Computed values

jamesonite Pb4FeSb6S14
functional: r²SCAN
formation energy: -0.4 eV per atom

monoclinic Y2Hf4In3N3 (C2/c)
functional: r²SCAN
formation energy: -1.2 eV per atom

orthorhombic CaAu5In2 (Immm)
functional: r²SCAN
formation energy: -0.4 eV per atom

rhombohedral Y2PSe (R-3m)
functional: r²SCAN
formation energy: -2.0 eV per atom

rhombohedral sodium hexabromorhenate (R-3)
functional: r2SCAN+rVV10
formation energy: -1.0 eV per atom

monoclinic Ti2PtSi2 (C2/m)
functional: r²SCAN
formation energy: -0.9 eV per atom

orthorhombic CsNdNb2O7 (Pmc2_1)
functional: r²SCAN
formation energy: -3.1 eV per atom

triclinic LiMnP4O12 (P1)
functional: r2SCAN+U
formation energy: -2.4 eV per atom

monoclinic CsKAgI3 (P2_1/m)
functional: r2SCAN+rVV10
formation energy: -1.2 eV per atom

trigonal Ba3MnGe2O8 (P-3m1)
functional: r2SCAN+U
formation energy: -2.6 eV per atom

orthorhombic CaNiGa2 (Cmcm)
functional: r²SCAN
formation energy: -0.5 eV per atom

triclinic SrPa9O20 (P-1)
functional: r²SCAN
formation energy: -3.9 eV per atom

cubic V3Mn (Pm-3n)
functional: r²SCAN
formation energy: -0.1 eV per atom

TlIn3Br8 (C2/m)
functional: r2SCAN+rVV10
formation energy: -0.9 eV per atom

BaAu4Sn6 (P-6m2)
functional: r²SCAN
formation energy: -0.2 eV per atom

monoclinic lanthanum sulfate (C2/c)
functional: r²SCAN
formation energy: -2.3 eV per atom
expt.: formation enthalpy = -2.4029 eV/atom (298 K)

monoclinic KInPu2Cl8 (P2/m)
functional: r2SCAN+U
formation energy: -2.1 eV per atom

monoclinic CsFeP4O12 (P2_1)
functional: r2SCAN+U
formation energy: -2.4 eV per atom

rhombohedral Li2HgCdI6 (R3)
functional: r2SCAN+rVV10
formation energy: -0.8 eV per atom

Mg3RhGa3 (C2/m)
functional: r²SCAN
formation energy: -0.3 eV per atom

hexagonal La3Pt2CuIn3 (P-62m)
functional: r²SCAN
formation energy: -0.9 eV per atom

triclinic Zr3Cr8Al (P1)
functional: r²SCAN
formation energy: 0.1 eV per atom

tetragonal TaNiRuZn (I-4m2)
functional: r²SCAN
formation energy: -0.3 eV per atom

tetragonal TiW4Si10 (I4/mmm)
functional: r²SCAN
formation energy: -0.3 eV per atom

Sr2BiHfO6 (P21/c)
functional: r²SCAN
formation energy: -2.8 eV per atom

orthorhombic Rb2LiSbS4 (Fddd)
functional: r2SCAN+rVV10
formation energy: -1.0 eV per atom

rhombohedral Na3In3IrO8 (R-3m)
functional: r²SCAN
formation energy: -1.7 eV per atom

tetragonal Fr5HBr4 (I4/mmm)
functional: r2SCAN+rVV10
formation energy: -1.6 eV per atom

La2AgIn3 (Cm)
functional: r²SCAN
formation energy: -0.6 eV per atom

La2ZnS4 (P21/m)
functional: r²SCAN
formation energy: -2.0 eV per atom

tetragonal TaAgAu2 (P4/mmm)
functional: r²SCAN
formation energy: -0.1 eV per atom

tetragonal Y2Ir3PdGa4 (P-4m2)
functional: r²SCAN
formation energy: -0.8 eV per atom